A neutral Se-on-In antisite defect (Se_In) in a sheet of InSe₂ (24-atom cell, In-rich) was studied in HSE06 hybrid DFT (remark: doubtful: it includes the strain energy of another functional's geometry), where its energy of formation equals 3.73 eV.
Within DFT (PBEsol), Bi at the Y position (Bi_Y) (8-fold site) in Y₅Ge₃ (P6₃/mcm, No. 193) (1 in 20) is found to have an electronic density of states near the Fermi level (within about 0.4 eV) of 0.662 states/eV per atom.
Ag at the Na position (Ag_Na) (site 1 of 2) in Na₂LiTlCl₆ (R3, No. 146) (1 in 6) was studied in HSE06 hybrid DFT, where its cell length a equals 6.699 Å, its cell length c equals 20.34 Å, its mean dopant-site bond length (CN = 6) equals 2.784 Å and its ΔV/V (per-atom volumes) equals -0.170 %.
A neutral Se vacancy in Ta4CuTe4Se4 (F-43m) (52-atom cell, from the pure elements) was studied in DFT (PBEsol), where its energy of formation equals 3.68 eV.
Fe₇Ni (R-3m, No. 166) was studied in r2SCAN meta-GGA, where its electronic density of states near the Fermi level (within about 0.4 eV) equals 0.572 states/eV per atom, its electron spin polarization in an energy window around EF equals -52.11 % and its maximum atom-resolved spin moment equals 2.958 μ_B.
The (100) surface plane of NbW₈ (I4/mmm, No. 139) (4.8 Å film) was studied in r2SCAN meta-GGA, where its workfunction equals 4.03 eV.
Within r2SCAN meta-GGA, the (110) surface plane of beta-Sr₂GeN₂ (7.3 Å film) is found to have a mean nearest-neighbor separation of 2.114 Å, a slab thickness d between the centres of the outermost atoms of 6.477 Å and a minimum distance between any two atoms of 1.822 Å.
Within r2SCAN meta-GGA, Y₅Sc₃As₂P₆ (R-3m, No. 166) is found to have a Hill shear modulus of 62.79 GPa, a Hill-averaged Young's modulus of 153.0 GPa, a stiffness matrix element C11 of 170.3 GPa, a stiffness matrix element C12 of 45.33 GPa, a stiffness matrix element C13 of 56.41 GPa and a stiffness matrix element C33 of 158.7 GPa.